Calculated properties

1. hydrogenated amorphous silicon carbide (SiC:H) with 42% H (modelled as Si40C44H60), reaction Si-H + NH3 → Si-NH2 + H2 of one molecule with one Si-H bond, at one 1.48 Å bond picked as typical, with the attacked Si bonded to 1 H, 1 C and 2 Si, and the leaving H to 1 Si, in the product: r2SCAN+rVV10 (remark: the glass is a bond-switching model) separation between the Si under attack and the incoming molecule's N 1.74 Å
2. wurtzite GaN (P63mc), Si on N's site, net spin 0 μB at charge +3 and 1 μB at charge +2: HSE06 (remark: it has rearranged away from the named sites; one charge is never the lowest (negative U); the same atoms are lower as another defect; such values missed their lab check) energy released on relaxing charge state +3 from the equilibrium geometry of charge state +2 to its own 0.63 eV, dimensionless Huang–Rhys coupling constant S for the defect relaxing in charge state +3 from its charge +2 geometry 23, effective phonon frequency ħΩ for charge state +3 in the +3/+2 configuration coordinate diagram 22 meV, energy released on relaxing charge state +2 from the equilibrium geometry of charge state +3 to its own 0.64 eV, dimensionless Huang–Rhys coupling constant S for the defect relaxing in charge state +2 from its charge +3 geometry 23, effective phonon frequency ħΩ for charge state +2 in the +3/+2 configuration coordinate diagram 23 meV